Simulation summary

r2SCAN gives Ga₄Gd in Imma a density of 7.65 g/cm³, an energy above competing phases of 37 meV/atom, a cohesive energy of 3.51 eV/atom and a states at Fermi level of 0.35 per eV per atom.